[r²SCAN+rVV10] La4As2TeSe (P2/m): centre of gravity of the occupied As 4p states with respect to the Fermi energy = -2.59 eV, tellurium 5s occupation number per atom = 1.6, centre of gravity of the occupied Te 5s states with respect to the Fermi energy = -12.05 eV, tellurium 5p occupation number per atom = 4.4, centre of gravity of the occupied Te 5p states with respect to the Fermi energy = -3.79 eV, selenium 4p occupation number per atom = 4.6
[r²SCAN] ScMgZn (P63/mmc): 11 component of the elastic stiffness tensor in Voigt notation = 120 GPa, 12 component of the elastic stiffness tensor in Voigt notation = 59.6 GPa, 13 component of the elastic stiffness tensor in Voigt notation = 17.5 GPa, 33 component of the elastic stiffness tensor in Voigt notation = 159 GPa, 44 component of the elastic stiffness tensor in Voigt notation = 33.8 GPa
[r²SCAN] Mn5Ge3B (P63/mcm): net magnetization = 1.38 T, degree of spin polarisation at the Fermi energy = -23 %
[r²SCAN] Pr5Rh4Sn10 (P4/mbm): average atomic basin volume of praseodymium from Bader analysis = 22.3 Å^3, average atomic basin volume of rhodium from Bader analysis = 22.6 Å^3, average atomic basin volume of tin from Bader analysis = 26.4 Å^3
[r²SCAN] In2La4O (I4/mmm): lightness in the CIE L*a*b* color space = 75, colour parameter a* = 3, CIELAB b* = 2, CIELAB chroma C* = 3
[r²SCAN] CuZr5Ge3 (P63/mcm): Re(ε) at 633 nm = 4.5, imaginary permittivity ε″ at 633 nm = 17
[r²SCAN+rVV10] Na3Sc3CrTe8 (R-3m): volume = 29.2 Å^3/atom
[r²SCAN] GaRh2Th (P63/mmc): Drude plasma frequency = 4.07 eV, vF,rms = 4.77 ×10⁵ m/s, ρλ = 15.0 ×10⁻¹⁶ Ω m², lowest plasma frequency ωp = 3.56 eV, highest plasma frequency ωp in any direction = 4.30 eV, ρ0λ along the best axis = 13.6 ×10⁻¹⁶ Ω m²
[r²SCAN] barium chromate(VI) (P21/c): average atomic basin volume of barium from Bader analysis = 23.5 Å^3, average atomic basin volume of chromium from Bader analysis = 7.2 Å^3, average atomic basin volume of oxygen from Bader analysis = 16.6 Å^3
[r²SCAN+rVV10] germanium monoarsenide (R-3m): Re(ε) at 633 nm = 18, imaginary permittivity ε″ at 633 nm = 5.3
[r²SCAN] SnTa3C2 (P63/mmc): average atomic basin volume of tantalum from Bader analysis = 13.0 Å^3, average atomic basin volume of tin from Bader analysis = 22.6 Å^3, average atomic basin volume of carbon from Bader analysis = 11.3 Å^3
[r²SCAN+rVV10 shifted to the HSE06 gap] C18H26Lu2N2O20 (P-1): refractive index n at 50° from [010] (λ = 589 nm) = 1.54, refractive index n at 40° from [010] (λ = 589 nm) = 1.74, real part of the refractive index at 589 nm with the electric field 38° off the a axis = 1.76